Calculated properties

RPBE-D3//r2SCAN+rVV10 run on acetic acid adsorbed on hydroxylated anatase TiO2(001), with 4.7 terminal OH per nm², coverage 0.78 per nm², intact (remark: not checked against measurements; the real surface's reconstruction is left out) finished: adsorption energy, negative when adsorption is favourable = -0.69 eV
rev-vdW-DF2 run on C2H6 adsorbed on bare Mo(110), coverage 0.89 per nm², intact (remark: the same calculation in r2SCAN+rVV10 missed its lab check) finished: adsorption energy, negative when adsorption is favourable = -0.25 eV
rev-vdW-DF2 run on HCOOH adsorbate on Ir(111) (remark: this method missed its lab check) finished: surface binding energy of the adsorbate, Eb (negative if bound) = -0.74 eV, formation energy relative to H2O(g), CH4(g) and H2(g) = 1.23 eV
RPBE-D3//r2SCAN+rVV10 run on SiH4 adsorbed on hydroxylated β-Ga2O3(010), with 5.8 terminal OH and 5.8 bridging OH per nm², coverage 0.73 per nm², intact (remark: not checked against measurements) finished: adsorption energy, negative when adsorption is favourable = -0.27 eV
HSE06-D3//r2SCAN+rVV10 run on TaBr5 adsorbed on α-cristobalite SiO2(101) with 4.9 single silanols per nm², coverage 0.61 per nm², intact (remark: the same calculation in r2SCAN+rVV10 missed its lab check) finished: adsorption energy, negative when adsorption is favourable = -1.25 eV
ωB97M-V//r2SCAN+rVV10 run on WOCl4 on an isolated monolayer of MoS2, coverage 0.72 per nm², intact (remark: not checked against measurements) finished: adsorption energy, negative when adsorption is favourable = -0.65 eV
HSE06-D3//r2SCAN+rVV10 run on Si(OEt)4 adsorbed on bare Si(100), with buckled dimers (p(2×2)), coverage 0.85 per nm², intact (remark: the same calculation in r2SCAN+rVV10 missed its lab check; at best metastable, as a reacted form is lower in r2SCAN+rVV10) finished: adsorption energy, negative when adsorption is favourable = -1.82 eV
rev-vdW-DF2//r2SCAN+rVV10 run on ClF3 adsorption complex on OH-covered amorphous InGaZnO4, with 6.9 OH groups/nm², coverage 0.86 per nm², intact (remark: not checked against measurements; one small patch, and a learned potential made the glass; the surface is metastable, as it has a lower form; at best metastable, as a reacted form is lower in r2SCAN+rVV10) finished: adsorption energy, negative when adsorption is favourable = -1.15 eV
r2SCAN+rVV10//rev-vdW-DF2 run on C6H6 adsorbate on Ru(10-15) (remark: the same calculation in rev-vdW-DF2 missed its lab check) finished: surface binding energy of the adsorbate, Eb (negative if bound) = -2.88 eV, energy of formation from CH4(g) and H2(g) = 4.39 eV
HSE06-D3//r2SCAN+rVV10 run on SiH3(NiPr2) on hydroxylated m-HfO2(-111) (2.3 terminal OH, 2.3 bridging OH, 2.3 H2O per nm²), coverage 0.76 per nm², intact (remark: not checked against measurements) finished: adsorption energy, negative when adsorption is favourable = -0.90 eV
vdW-DF2 run on atomic F adsorbed on W(110), with half a layer of O in threefold hollows (2×1), coverage 0.88 per nm² (remark: not checked against measurements) finished: adsorption energy, negative when adsorption is favourable = -4.60 eV, adsorption energy with respect to 1/2 F2(g) = -3.69 eV
rev-vdW-DF2//r2SCAN+rVV10 run on AlCl3 on clean Cu2O(111), coverage 0.81 per nm², intact (remark: not checked against measurements; distant slab atoms move, so it may depend on the cell's size; counts from the monomer, though the vapour can be largely dimers; the surface is metastable, as it has a lower form) finished: adsorption energy, negative when adsorption is favourable = -3.10 eV
r2SCAN+rVV10 run on adsorbed GeCl4 on the Si0.5Ge0.5(100)-2×1 surface with singly H-terminated dimers (one H per dimer atom), coverage 0.82 per nm², intact (remark: not checked against measurements; one random arrangement of the alloy; at best metastable, as a reacted form is lower in r2SCAN+rVV10) finished: adsorption energy, negative when adsorption is favourable = -0.35 eV
r2SCAN+rVV10//rev-vdW-DF2 run on CH3OH on Si-terminated tetragonal MoSi2(112) (remark: the same calculation in rev-vdW-DF2 missed its lab check) finished: surface binding energy of the adsorbate, Eb (negative if bound) = -0.83 eV, formation energy relative to CH4(g), H2O(g) and H2(g) = 0.45 eV
rev-vdW-DF2//r2SCAN+rVV10 run on PH3 adsorbed on a-Si2N2O (1.7 NH2 nm⁻², 3.4 OH nm⁻², 3.4 NH nm⁻²), coverage 0.85 per nm², intact (remark: not checked against measurements; one small patch, and a learned potential made the glass; the surface is metastable, as it has a lower form) finished: adsorption energy, negative when adsorption is favourable = -0.29 eV
vdW-DF2 run on Mo(NMe2)4 adsorbed on bare RuO2(110), coverage 0.85 per nm², intact (remark: the same calculation in r2SCAN+rVV10 missed its lab check; at best metastable, as a reacted form is lower in r2SCAN+rVV10) finished: adsorption energy, negative when adsorption is favourable = -3.32 eV
RPBE//rev-vdW-DF2 run on adsorbed SiHF3 on Ni–Si-terminated NiSi(010) (lattice constants ordered b < a < c) (remark: the same calculation in rev-vdW-DF2 missed its lab check; some starts fell apart, so it may be short-lived) finished: surface binding energy of the adsorbate, Eb (negative if bound) = 0.18 eV, formation energy relative to HF(g), SiH4(g) and H2(g) = -3.34 eV
RPBE//rev-vdW-DF2 run on CH3OH adsorbate on Ni(111) (remark: the same calculation in rev-vdW-DF2 missed its lab check) finished: surface binding energy of the adsorbate, Eb (negative if bound) = 0.00 eV, formation energy relative to CH4(g), H2O(g) and H2(g) = 1.29 eV
rev-vdW-DF2//r2SCAN+rVV10 run on BF3 on β-Si3N4(0001) (6.0 F/nm², 6.0 NH/nm²), coverage 0.67 per nm², intact (remark: not checked against measurements) finished: adsorption energy, negative when adsorption is favourable = -0.26 eV
optB88-vdW//rev-vdW-DF2 run on Cu(acac)2 adsorbed on Al-terminated θ-CuAl2(001) precovered with 10.9 O per nm², 1.83 nm² cell, acac: acetylacetonate (remark: the same calculation in rev-vdW-DF2 missed its lab check on clean surfaces; the surface itself rearranges; the layer rearranges into a lower form than its reference; an adsorbed state may be short-lived; it may split as it lands) finished: surface binding energy of the adsorbate, Eb (negative if bound) = -4.69 eV
ωB97M-V//r2SCAN+rVV10 run on Hf(NMe2)4 adsorbed on hydroxylated bixbyite In2O3(111), with 3.4 bridging OH per nm², coverage 0.56 per nm², intact (remark: not checked against measurements; at best metastable, as a reacted form is lower in r2SCAN+rVV10; a bond of the surface opens) finished: adsorption energy, negative when adsorption is favourable = -2.58 eV
rev-vdW-DF2//r2SCAN+rVV10 run on HF adsorbed on GaAs(100)-(2×2), ending in As dimers with one H each, coverage 0.78 per nm², intact (remark: not checked against measurements) finished: adsorption energy, negative when adsorption is favourable = -0.26 eV
r2SCAN+rVV10//rev-vdW-DF2 run on atomic F adsorbed on Mo/N-terminated β-Mo2N(001) (remark: the same calculation in rev-vdW-DF2 missed its lab check) finished: surface binding energy of the adsorbate, Eb (negative if bound) = -5.29 eV, energy of formation from HF(g) and H2(g) = -1.62 eV
RPBE//rev-vdW-DF2 run on CH3CCC(CH3)O adsorbed at the Ru/Si-terminated (110) face of CsCl-type RuSi (remark: the same calculation in rev-vdW-DF2 missed its lab check) finished: surface binding energy of the adsorbate, Eb (negative if bound) = -1.10 eV, formation energy relative to CH4(g), H2O(g) and H2(g) = 6.78 eV
HSE06-D3//r2SCAN+rVV10 run on HNMe2 adsorbed on hydroxylated wurtzite ZnO(10-10), with 3.0 terminal OH, 3.0 bridging OH and 3.0 H2O per nm², coverage 0.75 per nm², intact (remark: not checked against measurements) finished: adsorption energy, negative when adsorption is favourable = -0.75 eV
rev-vdW-DF2 run on N2H4 adsorbed on Rh(211) precovered with 9.4 NH per nm², 1.07 nm² cell (remark: this method missed its lab check on clean surfaces) finished: surface binding energy of the adsorbate, Eb (negative if bound) = -0.72 eV, ΔΔE_ads vs. clean surface (positive = weaker binding) = 1.06 eV
RPBE-D3//r2SCAN+rVV10 run on WOCl4 adsorbate on a hydroxylated monoclinic ZrO2(-111) surface with a bridging OH coverage of 4.5 per nm², coverage 0.75 per nm², intact (remark: not checked against measurements; a bond of the surface opens) finished: adsorption energy, negative when adsorption is favourable = -1.76 eV
r2SCAN+rVV10 run on Hf(NEt2)4 adsorbed on 4H-SiC(0001), with one OH on each top Si atom, coverage 0.56 per nm², intact (remark: not checked against measurements; an idealized termination) finished: adsorption energy, negative when adsorption is favourable = -0.96 eV
RPBE//rev-vdW-DF2 run on (CH3)2NNH2 on N/Ti-terminated TiN(100) (remark: the same calculation in rev-vdW-DF2 missed its lab check) finished: surface binding energy of the adsorbate, Eb (negative if bound) = -0.02 eV, formation energy relative to CH4(g), NH3(g) and H2(g) = 3.89 eV
RPBE-D3//r2SCAN+rVV10 run on SiMe2Cl2 adsorbed on amorphous Al2O3 with 7.2 OH per nm², coverage 0.90 per nm², intact (remark: not checked against measurements; one small patch, and a learned potential made the glass; the surface is metastable, as it has a lower form; at best metastable, as a reacted form is lower in r2SCAN+rVV10) finished: adsorption energy, negative when adsorption is favourable = -0.68 eV
optB88-vdW//rev-vdW-DF2 run on Ru(dmbd)(CO)3 adsorbed on Al-terminated RuAl(100) precovered with 14.9 Al per nm², 1.61 nm² cell, dmbd: 2,3-dimethylbutadiene (remark: the same calculation in rev-vdW-DF2 missed its lab check on clean surfaces; an adsorbed state may be short-lived; the layer is metastable) finished: surface binding energy of the adsorbate, Eb (negative if bound) = -1.14 eV, ΔΔE_ads vs. clean surface (positive = weaker binding) = 0.31 eV
rev-vdW-DF2 run on AlMe3 adsorbed on bare Nb(110), coverage 0.81 per nm², intact (remark: the same calculation in r2SCAN+rVV10 missed its lab check; counts from the monomer, though the vapour can be largely dimers; at best metastable, as a reacted form is lower in r2SCAN+rVV10) finished: adsorption energy, negative when adsorption is favourable = -1.90 eV